Within r²SCAN, an ordered alloy with arsenic at a site fraction x = 1/16 on the germanium sublattice of germanium in Fd$\bar{3}$m (F$\bar{4}$3m Ge$_{15}$As simulation cell, zero net charge) (remark: good to about 1 Å³) is found to have a misfit volume per As solute atom with respect to the pure host of 5.6 Å^3.